{"compound": "monoclinic P2 S1 Se1 Y4", "space_group": "P2/m, #10", "method": "r2SCAN", "single-crystal elastic constant C11 [GPa]": 166, "single-crystal elastic constant C12 [GPa]": 44.4, "single-crystal elastic constant C13 [GPa]": 58.6, "single-crystal elastic constant C22 [GPa]": 167, "single-crystal elastic constant C23 [GPa]": 59.1, "single-crystal elastic constant C33 [GPa]": 142}
{"compound": "monoclinic B1 Pt4 Si1", "space_group": "C2/m, #12", "method": "r2SCAN", "single-crystal elastic constant C11 [GPa]": 478, "single-crystal elastic constant C12 [GPa]": 107, "single-crystal elastic constant C13 [GPa]": 141, "single-crystal elastic constant C22 [GPa]": 496, "single-crystal elastic constant C23 [GPa]": 134, "single-crystal elastic constant C33 [GPa]": 479}
{"compound": "orthorhombic Ca3 Rh2 Zn9", "space_group": "Immm, #71", "method": "r2SCAN", "single-crystal elastic constant C11 [GPa]": 132, "single-crystal elastic constant C12 [GPa]": 43.5, "single-crystal elastic constant C13 [GPa]": 70.5, "single-crystal elastic constant C22 [GPa]": 102, "single-crystal elastic constant C23 [GPa]": 45.7, "single-crystal elastic constant C33 [GPa]": 92.3}
{"compound": "tetragonal Cu4 P3 Y1", "space_group": "P4/nmm, #129", "method": "r2SCAN", "single-crystal elastic constant C11 [GPa]": 146, "single-crystal elastic constant C12 [GPa]": 103, "single-crystal elastic constant C13 [GPa]": 106, "single-crystal elastic constant C33 [GPa]": 179, "single-crystal elastic constant C44 [GPa]": 69.2, "single-crystal elastic constant C66 [GPa]": 73.2}
{"compound": "Rh3Ga5", "space_group": "P-1", "method": "r2SCAN", "single-crystal elastic constant C44 [GPa]": 67.0, "single-crystal elastic constant C55 [GPa]": 63.8, "single-crystal elastic constant C66 [GPa]": 50.7, "single-crystal elastic constant C14 [GPa]": -8.9, "single-crystal elastic constant C15 [GPa]": -0.2, "single-crystal elastic constant C16 [GPa]": -2.0}
{"compound": "triclinic Ni2 O3 Sb1", "space_group": "P-1, #2", "method": "r2SCAN+U", "single-crystal elastic constant C45 [GPa]": -3.3, "single-crystal elastic constant C46 [GPa]": -10.5, "single-crystal elastic constant C56 [GPa]": -8.0}
{"compound": "OsGa2", "space_group": "Fddd", "method": "r2SCAN", "single-crystal elastic constant C44 [GPa]": 75.0, "single-crystal elastic constant C55 [GPa]": 132, "single-crystal elastic constant C66 [GPa]": 115}
{"compound": "hexagonal P3 Sc5", "space_group": "P6_3/mcm, #193", "method": "r2SCAN", "single-crystal elastic constant C11 [GPa]": 222, "single-crystal elastic constant C12 [GPa]": 66.3, "single-crystal elastic constant C13 [GPa]": 51.6, "single-crystal elastic constant C33 [GPa]": 172, "single-crystal elastic constant C44 [GPa]": 69.3}
{"compound": "hexagonal Sn3 Zn1 Zr5", "space_group": "P6_3/mcm, #193", "method": "r2SCAN", "single-crystal elastic constant C11 [GPa]": 226, "single-crystal elastic constant C12 [GPa]": 77.0, "single-crystal elastic constant C13 [GPa]": 54.8, "single-crystal elastic constant C33 [GPa]": 214, "single-crystal elastic constant C44 [GPa]": 69.3}
{"compound": "monoclinic Dy1 P5", "space_group": "P2_1/m, #11", "method": "r2SCAN", "single-crystal elastic constant C46 [GPa]": -6.0}
{"compound": "tetragonal Hf1 Ru5 Ti4", "space_group": "P4/mmm, #123", "method": "r2SCAN", "single-crystal elastic constant C11 [GPa]": 438, "single-crystal elastic constant C12 [GPa]": 113, "single-crystal elastic constant C13 [GPa]": 120, "single-crystal elastic constant C33 [GPa]": 439, "single-crystal elastic constant C44 [GPa]": 89.5, "single-crystal elastic constant C66 [GPa]": 89.3}
{"compound": "hexagonal Si1 Sn3 Ti5", "space_group": "P6_3/mcm, #193", "method": "r2SCAN", "single-crystal elastic constant C11 [GPa]": 233, "single-crystal elastic constant C12 [GPa]": 75.8, "single-crystal elastic constant C13 [GPa]": 59.1, "single-crystal elastic constant C33 [GPa]": 236, "single-crystal elastic constant C44 [GPa]": 85.7}